Li2SrTa2O7 (I4/mmm) by r2SCAN+rVV10 => density 6.84 g/cm³, energy above competing phases -1 meV/atom, cohesive energy 6.57 eV/atom
Bi4CsTeV3 (P6/mmm) by r2SCAN => density 7.53 g/cm³, cohesive energy 3.16 eV/atom, states at Fermi level 0.30 per eV per atom
LuNbO6Sr2 (I4mm) by r2SCAN => density 6.32 g/cm³, energy above competing phases 50 meV/atom, cohesive energy 6.49 eV/atom
HfO9Rb2Zr3 (R-3m) by r2SCAN => density 5.47 g/cm³, cohesive energy 6.65 eV/atom
SrCu3Mn4O12 (Im-3) by PBE => density 5.93 g/cm³, energy above competing phases 32 meV/atom, cohesive energy 4.74 eV/atom
Sc2(CN2)3 (C2/m) by r2SCAN => density 2.34 g/cm³, energy above competing phases 7 meV/atom, cohesive energy 6.27 eV/atom
Cl6H8N2Re (Fm-3m) by r2SCAN+rVV10 => density 3.09 g/cm³, energy above competing phases -52 meV/atom, cohesive energy 3.41 eV/atom
Cr8NiZn (P4mm), no spin by PBE => density 7.65 g/cm³, cohesive energy 3.82 eV/atom, states at Fermi level 1.14 per eV per atom
baddeleyite (zirconium dioxide) by r2SCAN+rVV10 => density 5.84 g/cm³, energy above competing phases -375 meV/atom, cohesive energy 7.69 eV/atom; vs expt.: density 5.85 g/cm³ (monoclinic baddeleyite, 298 K), cohesive energy 7.59 eV per atom (atomization enthalpy at 298 K, from measured heats, thermochemical cycle)
Be(OH)2 (beryllium hydroxide) (P2_12_12_1) by PBE => density 1.91 g/cm³, energy above competing phases 8 meV/atom, cohesive energy 4.62 eV/atom; vs expt.: density 1.909 g/cm³, cohesive energy 517.98 kcal/mol (single crystal, atomization enthalpy at 298.15 K)
CsF7Se (R3) by r2SCAN => density 3.52 g/cm³, energy above competing phases 44 meV/atom, cohesive energy 3.00 eV/atom
I2K4P2V (P4_2/m) by r2SCAN => density 2.24 g/cm³, energy above competing phases 50 meV/atom, cohesive energy 3.00 eV/atom
Ba2O6ThZr (C2/m) by r2SCAN => density 6.97 g/cm³, energy above competing phases 35 meV/atom, cohesive energy 6.86 eV/atom
cubic perovskite MoO3Pb by r2SCAN => density 9.04 g/cm³, energy above competing phases 109 meV/atom, cohesive energy 5.10 eV/atom, states at Fermi level 0.31 per eV per atom
K3Cr4F12 (Pmm2) by r2SCAN+U => density 3.36 g/cm³
Be2FO4P (C2/c) by r2SCAN => density 2.39 g/cm³, energy above competing phases -3 meV/atom, cohesive energy 5.74 eV/atom
hexagonal chromium monohydride, spin polarization neglected by r2SCAN => density 6.70 g/cm³, cohesive energy 2.78 eV/atom, states at Fermi level 0.504 per eV per atom
Pa3Pt2Si4 (P-62m) by r2SCAN => density 11.47 g/cm³, cohesive energy 6.36 eV/atom, states at Fermi level 0.817 per eV per atom
Cs5HoTe4 (P-4m2) by PBE => density 3.65 g/cm³, energy above competing phases 55 meV/atom
Tl3PbF5 (P4/nmm) by r2SCAN+rVV10 => density 8.42 g/cm³, energy above competing phases 17 meV/atom, cohesive energy 3.73 eV/atom
CuPt2Sc (Fm-3m) by r2SCAN => density 13.47 g/cm³, energy above competing phases 137 meV/atom, cohesive energy 5.63 eV/atom, states at Fermi level 0.58 per eV per atom
MoSm6Te2 (P-62m) by r2SCAN => density 7.97 g/cm³, energy above competing phases 71 meV/atom, states at Fermi level 0.77 per eV per atom
BLiMgN2 (I-4m2) by r2SCAN => density 1.85 g/cm³, energy above competing phases -17 meV/atom, cohesive energy 4.89 eV/atom; vs expt.: BLiMgN2 (tetragonal): density 1.81 g/cm³ (X-ray density)
Al3Eu2Lu4Zn3 (I4/mmm) by r2SCAN => density 7.74 g/cm³, energy above competing phases 34 meV/atom, cohesive energy 3.42 eV/atom, states at Fermi level 0.68 per eV per atom
AgCs2F6Ga (Fm-3m) by r2SCAN => density 5.44 g/cm³, cohesive energy 3.93 eV/atom
TbMnO3 (Pnma) by r2SCAN => density 7.65 g/cm³, energy above competing phases -39 meV/atom
LaRh2Tl (P63/mmc) by PBE => density 10.77 g/cm³, energy above competing phases 134 meV/atom, cohesive energy 4.80 eV/atom, states at Fermi level 0.49 per eV per atom
Au2HgSe2 (C2/m) by r2SCAN+rVV10 => density 9.44 g/cm³, cohesive energy 2.86 eV/atom
BaZnAs2 (Imm2) by r2SCAN => density 5.77 g/cm³, energy above competing phases 23 meV/atom, cohesive energy 3.18 eV/atom
Rb2HgNiF6 (Fm-3m) by r2SCAN => density 5.73 g/cm³, energy above competing phases -6 meV/atom, cohesive energy 3.59 eV/atom
BrCdClHgLi2O2 (Pmma) by PBE => density 5.14 g/cm³, cohesive energy 2.83 eV/atom
CrSe2Tl (R3m) by r2SCAN+rVV10 => density 7.44 g/cm³, energy above competing phases -11 meV/atom, cohesive energy 3.60 eV/atom, states at Fermi level 0.08 per eV per atom